Simulation summary

| Crystal | System | Theory | Remark | Maximum harmonic wavenumber ν̃_max of the defect atoms, host held fixed [cm⁻¹] | Bader partial charge on that fluorine [e] |
|---|---|---|---|---|---|
| F_O defect in melt-quenched amorphous InGaZnO4 (quench rate: 3 K/ps) | charge state +1, fluoride ion, bond lengths F–Ga 1.86 Å and F–Zn 2.08 Å | r²SCAN | a learned potential made the glass | 442 | -0.78 |